Chlorine incorporated on the sulfur sublattice (Cl_S) in MnS in R-3m (substituted fraction x = 1/14) was studied in GGA-PBEsol (remark: doubtful), where its net spin moment of the cell equals 0.001 μB and its largest spin moment on one atom equals 3.852 μB.
Oxygen incorporated on the arsenic sublattice (O_As) in wurtzite AlAs in P63mc (substituted fraction x = 1/24) was studied in HSE (remark: doubtful), where its net spin moment of the cell equals 1 μB.